First-principles data

Pca2_1 HfO2 (111) slab in vacuum (3 cation layers), polar axis c, 1×2 cell, with 1 × (O²⁻ added on the positive face and O²⁻ taken off on the negative face) per 90 Å² cell by r²SCAN+rVV10 (remark: not checked against measurements) → specific surface energy (mean of both faces) 1.69 J m⁻², E − E(bulk monoclinic P21/c) 832.3 meV per cation, parent-crystal ΔE vs. bulk monoclinic (P21/c) 44.8 meV per cation, reaction energy per pair of charges placed on the surfaces, relative to the clean slab (negative if favourable) 0.070 eV, difference in vacuum energy level, positively poled face minus negatively poled face 0.21 eV, change in ionization potential relative to the bare film (from the bulk VBM, averaged over both surfaces) -0.04 eV